Sn2HfSiO8 (R3m) / DFT (PBEsol) / CBM effective mass: 0.68 m_0
tetragonal germania, -1% isotropic strain within the (001) plane / RPBE / CBM effective mass: 0.16 m_0
Sn₂MgO₃ (P3m1) / LDA+U (remark: doubtful: the gap is so narrow that the bands may be inverted) / CBM effective mass: 0.43 m_0
layered MnLi₂O₃ (C2/m) / DFT-LDA (remark: doubtful) / CBM effective mass: 3.31 m_0
Al₄AsSb₃ (Amm2) / DFT (PBE) / CBM effective mass: 0.11 m_0
ScInCu₂O₄ (P3̄m1) / DFT (PBE) / CBM effective mass: 0.49 m_0
Pb₂F₂ClBr (P4mm), +3% axial strain in the [100] direction / DFT (PBE) / CBM effective mass: 0.45 m_0
In2GaAlO6 (P-6m2), -2.25% biaxial strain in the (0001) plane / DFT (PBEsol) / CBM effective mass: 0.25 m_0